With DFT (r2SCAN), we obtain for Cl at the symmetric Σ9 (221)[1-10] tilt GB in Rh (fcc) (sitting substitutionally on Rh positions, solute excess counted as 4.62 solute atoms per nm²) (remark: the solute changed the boundary's structure) a shortest Cl-Rh distance of 2.27 Å, a shortest Cl-Cl distance of 2.69 Å, a Bader charge of the Cl solute of -0.40 e and an expansion normal to the boundary, relative to the clean one of 0.01 Å.